DFT results

Compound, Symmetry, Case, Method, Remark, Result
InGeP, "P63mc, No. 186", "-4.5% biaxial strain in the (11-20) plane, other dimensions held", DFT (PBEsol), -, DOS within ~0.2 eV of EF 0.408 states/eV per atom; mean biaxial stress (tension positive) -5.924 GPa
W4ZrSe10, "P-3m1, No. 164", -, GFN1-xTB (tight binding), -, DOS within ~0.4 eV of EF 0.510 states/eV per atom
wurtzstannite copper zinc tin sulphide, -, -2.4% biaxial strain in the (010) plane, DFT (PBEsol), doubtful: the gap is so narrow that the bands may be crossed or inverted, computed VBM–CBM gap 0.11 eV
VTe5, "Cmcm, No. 63", -, r2SCAN+rVV10, -, computed VBM–CBM gap 0.00 eV
TiNbGe2Si2, F222, -, r2SCAN meta-GGA, -, atomic volume 15.1 Å³ per atom
GaIrCa2O6, "C2/m, No. 12", -, r2SCAN meta-GGA, -, 589 nm reflectivity 25.54 %; 589 nm refractive index 2.422; extinction coefficient at 589 nm 1.141; 193 nm refractive index 1.982; extinction coefficient at 193 nm 1.004
Li2SiO3, Cmc21, "+3.6% uniaxial strain along [010], other dimensions held", DFT (PBEsol), -, average nearest-neighbor distance ⟨dNN⟩ 1.737 angstrom; shortest O–X distance (X in the first shell) 1.611 angstrom; maximum distance from O to its first-shell neighbors 1.697 angstrom
CaAgTe2, P4/mmm, -, r2SCAN-L, -, computed VBM–CBM gap 0.00 eV